Computed values

At the GGA-PBEsol level, Sc3AlN4 [R-3m] (-1% uniaxial strain along [11-20]) shows a strain energy E_s of 1.346 meV/atom and a uniaxial stress (tension positive) of -3.981 GPa.
At the GGA-PBEsol level, LaY3O6 [R3, no. 146] ((0001) biaxial strain, ε = -1.2%) shows a hole conductivity effective mass (directional harmonic mean) of 1.711 m_e, a strain energy E_s of 4.011 meV/atom and an avg. in-plane stress (+ = tension) of -3.467 GPa.